bare W(110), surface W atom (bonded to 10 W, and to N of the adsorbate; 0.1 Å above the adsorbate-free surface's top heavy atom; one of 2 alike) beside intact adsorbed 1,2,4-triazole, coverage 0.88 per nm² by r2SCAN ΔSCF on r2SCAN+rVV10 geometries (remark: its lab check passed, but had no case like this) => core-level W 4f7/2 binding energy (from the Fermi level, calibrated to one measured line) 31.32 eV, core-level W 4f7/2 binding-energy shift (relative to the substrate's own line) -0.07 eV, initial-state part of the W 4f7/2 shift (relative to the substrate's own line) 0.09 eV, final-state (screening) part of the W 4f7/2 shift (relative to the substrate's own line) -0.16 eV
amorphous HfO2 layer between (110)-oriented tungsten electrodes with an additional 6.2 oxygen atoms per square nanometre, W atom (bonded to 2 O at 2.20 to 2.34 Å and 9 W at 2.65 to 3.28 Å; in the electrode's outer plane) in a stack by LAK ΔSCF on r2SCAN geometries (remark: atoms' shifts narrowly missed their lab check; one small model of the interface; the stack has a lower, rebuilt form) => core-level W 4f7/2 binding energy (from the Fermi level, calibrated to one measured line) 31.32 eV, core-level W 4f binding-energy shift (relative to the mean line inside the electrode) 0.16 eV